The (101) surface of ZrO2 (P42/nmc) (11.8 Å film) was studied in rigid-ion Morse (force field) (remark: doubtful), where its surface energy equals 1.58 J/m2. In experiments on ZrO2 (tetragonal, P42/nmc), the mean surface energy is 0.9 J/m² (powder, nanostructure, surface enthalpy, nanocrystalline, area from XRD crystallite size, oxide melt solution calorimetry).

Within PBE, the (110) surface of CoCu2 (Fm-3m) (5.9 Å film) is found to have a surface energy of 1.12 J/m2.

Within PET-OMat-S (machine-learned potential), SnGe4Se2Te3(010) (Cm) (slab thickness = 4.1 Å) is found to have a surface energy of 0.17 J/m2.

The (100) surface of Si4C (I-4m2) (3.5 Å film) was studied in PBEsol, where its surface energy equals 1.02 J/m2.

The (110) surface of HfTiSi4 (F222) (4.3 Å film) was studied in PET-MAD-S 1.6 (machine-learned potential), where its surface energy equals 2.03 J/m2.

Within r2SCAN, corundum-type Ti2O3(0001) (R-3c) (slab thickness = 4.7 Å) is found to have a surface energy of 1.31 J/m2.

Within PBEsol, the (010) surface of TiSnO4 (Cmmm) (10.1 Å film) (remark: doubtful: it includes the strain energy of another functional's geometry) is found to have a surface energy of 0.94 J/m2.

Within PBE, the (110) surface of CoRhAl2 (P4/mmm) (8.3 Å film) is found to have a surface energy of 1.97 J/m2.

Within PET-MAD-S 1.6 (machine-learned potential), MoW2Ta2(010) (Fmm2) (slab thickness = 4.6 Å) is found to have a surface energy of 2.96 J/m2.

Within PBE, NiCoSi4(101) (P4/mmm) (slab thickness = 6.2 Å) (remark: doubtful: it includes the strain energy of another functional's geometry) is found to have a surface energy of 1.27 J/m2.

Within CHGNet 0.3.0+D3(BJ) (machine-learned potential), phenacite-type Ge3N4(0001) (slab thickness = 7.7 Å) is found to have a surface energy of 1.67 J/m2.

Within LDA, rock-salt NiH(110) (slab thickness = 11.7 Å) (remark: doubtful: it includes the strain energy of another functional's geometry) is found to have a surface energy of 2.13 J/m2.